| Formula | Space group | Case | experiment | Functional | Result |
|---|---|---|---|---|---|
| NiBe₇C₂ | I4/mmm, No. 139 | - | - | r2SCAN meta-GGA | density ρ 3.28 g/cm^3; formation energy with respect to competing phases 47 meV/atom; atomisation energy per atom 4.89 eV/atom; density of states at the Fermi energy 0.16 per eV per atom |
| BiHgOBr₂ | C2/m, No. 12 | - | - | r2SCAN+rVV10 | density ρ 8.08 g/cm^3; formation energy with respect to competing phases 22 meV/atom; atomisation energy per atom 2.77 eV/atom |
| Nb₂O₂BrF₅ | P1, No. 1 | - | - | r2SCAN+rVV10 | density ρ 3.71 g/cm^3; formation energy with respect to competing phases 42 meV/atom; atomisation energy per atom 5.47 eV/atom |
| Mn₇Ge₃ | I4/mmm, No. 139 | - | - | r2SCAN meta-GGA | density ρ 7.15 g/cm^3; formation energy with respect to competing phases 12 meV/atom; atomisation energy per atom 3.59 eV/atom; density of states at the Fermi energy 0.49 per eV per atom |
| LiZnIn3P4 | P-4m2 | - | - | r2SCAN meta-GGA | density ρ 4.47 g/cm^3; formation energy with respect to competing phases 29 meV/atom; atomisation energy per atom 3.08 eV/atom |
| Pr2Ni17 | P63/mmc | - | - | r2SCAN meta-GGA | density ρ 8.84 g/cm^3; formation energy with respect to competing phases 17 meV/atom; density of states at the Fermi energy 0.96 per eV per atom |
| HAsO₃ | Cc, No. 9 | - | - | r2SCAN+rVV10 | density ρ 4.41 g/cm^3; formation energy with respect to competing phases 21 meV/atom; atomisation energy per atom 3.99 eV/atom |
| SrMnGeO5 | C2/c | - | - | r2SCAN+U | density ρ 5.07 g/cm^3; formation energy with respect to competing phases 12 meV/atom |
| NaBrO₃ | P2₁3, No. 198 | - | density = 3.339 g/cm³ (cubic, X-ray density) | r2SCAN meta-GGA | density ρ 3.38 g/cm^3; formation energy with respect to competing phases 127 meV/atom; atomisation energy per atom 2.80 eV/atom |
| ordered Mg₀.₇₅Cd₀.₂₅Te | P-4m2, No. 115 | - | - | r2SCAN+rVV10 | density ρ 4.29 g/cm^3; formation energy with respect to competing phases 0 meV/atom; atomisation energy per atom 3.00 eV/atom |
| BaCu2SnSe4 | Ama2 | - | density = 5.501 g/cm³ (orthorhombic, X-ray density) | DFT (PBE) | density ρ 5.31 g/cm^3; formation energy with respect to competing phases -6 meV/atom; atomisation energy per atom 3.57 eV/atom |
| NiAl2GeO6 | R3 | - | - | r2SCAN+U | density ρ 5.19 g/cm^3; formation energy with respect to competing phases 41 meV/atom |
| MoPt₂Zn | P4/mmm, No. 123 | - | - | r2SCAN meta-GGA | density ρ 15.60 g/cm^3; formation energy with respect to competing phases 25 meV/atom; atomisation energy per atom 5.08 eV/atom; density of states at the Fermi energy 0.49 per eV per atom |
| FeH₂ | I4/mmm, No. 139 | - | - | r2SCAN meta-GGA | density ρ 5.16 g/cm^3; formation energy with respect to competing phases 182 meV/atom; atomisation energy per atom 2.93 eV/atom |
| PtTa₂S₆ | C2/m, No. 12 | - | - | r2SCAN meta-GGA | density ρ 6.72 g/cm^3; formation energy with respect to competing phases -24 meV/atom; atomisation energy per atom 5.36 eV/atom; density of states at the Fermi energy 0.11 per eV per atom |
| Cs₂HfF₆ | P-3m1, No. 164 | - | - | r2SCAN meta-GGA | density ρ 5.27 g/cm^3; formation energy with respect to competing phases -43 meV/atom; atomisation energy per atom 5.17 eV/atom |
| K₂S₃ | Cmc2₁, No. 36 | - | density = 2.12 g/cm³ (directly measured, not X-ray density) | r2SCAN+rVV10 | density ρ 2.20 g/cm^3; formation energy with respect to competing phases -34 meV/atom; atomisation energy per atom 3.19 eV/atom |
| La₂YCu₃O₈ | P4/mmm, No. 123 | - | - | r2SCAN meta-GGA | density ρ 7.00 g/cm^3; formation energy with respect to competing phases 63 meV/atom; atomisation energy per atom 5.64 eV/atom |
| Ga₂Te₅ | I4/m, No. 87 | - | density = 5.85 g/cm³ (tetragonal) | r2SCAN+D4 | density ρ 5.80 g/cm^3; formation energy with respect to competing phases -11 meV/atom |
| V6RhGa | Pm-3 | no spin | - | DFT (PBE) | density ρ 7.29 g/cm^3; atomisation energy per atom 5.35 eV/atom; density of states at the Fermi energy 1.11 per eV per atom |
| MgHPO₃·H₂O | Pmn2₁, No. 31 | - | - | DFT (PBE) | density ρ 1.88 g/cm^3; formation energy with respect to competing phases 11 meV/atom; atomisation energy per atom 4.41 eV/atom |
| Y2SnS4 | Fd-3m | - | - | r2SCAN meta-GGA | density ρ 3.66 g/cm^3; formation energy with respect to competing phases 72 meV/atom; atomisation energy per atom 5.12 eV/atom |
| BaTiO3 | P63/mmc | - | BaTiO3 (P4mm): density = 5.9 g/cm³ (single crystal, given as specific gravity) | r2SCAN meta-GGA | density ρ 5.70 g/cm^3; atomisation energy per atom 6.42 eV/atom |
| BiMn₃F₁₂ | R-3, No. 148 | - | - | DFT (PBE) | density ρ 3.78 g/cm^3; atomisation energy per atom 4.17 eV/atom |
| CsTaSe5 | P21 | - | - | r2SCAN+rVV10 | density ρ 5.28 g/cm^3; atomisation energy per atom 3.98 eV/atom |
| KNaAu₂O₄ | P2/m, No. 10 | - | - | r2SCAN+rVV10 | density ρ 6.86 g/cm^3; atomisation energy per atom 3.49 eV/atom |
| Sn₂(BO₃)Cl | P321, No. 150 | - | - | DFT (PBE) | density ρ 4.12 g/cm^3; formation energy with respect to competing phases -20 meV/atom; atomisation energy per atom 4.99 eV/atom |
| Rh3TiTe6 | P-31c | - | - | DFT (PBEsol) | density ρ 8.28 g/cm^3; density of states at the Fermi energy 0.63 per eV per atom |
| CsMgBi | P6₃/mmc, No. 194 | - | - | DFT (PBE) | density ρ 4.55 g/cm^3; atomisation energy per atom 1.96 eV/atom |
| Pd₃In₇ | Im-3m, No. 229 | - | - | DFT (PBE) | density ρ 8.40 g/cm^3; formation energy with respect to competing phases -34 meV/atom; atomisation energy per atom 3.12 eV/atom; density of states at the Fermi energy 0.19 per eV per atom |
| K₂LiDyCl₆ | R3, No. 146 | - | - | r2SCAN+rVV10 | density ρ 2.72 g/cm^3 |
| Re3PS3 | R-3 | - | - | r2SCAN meta-GGA | density ρ 8.56 g/cm^3; atomisation energy per atom 5.44 eV/atom |